Within rev-vdW-DF2, Ta(110) with adsorbed SiH₂Cl₂ and no other surface species or termination layer (coverage 0.81 per nm², reacted: split into SiH (on Ta), H (on Ta) and 2 × Cl (on Ta), 1 Si-H and 2 Si-Cl bonds opened) is found to have a shortest bond length between an Si atom of the adsorbate and an Ta atom of the surface of 2.52 Å.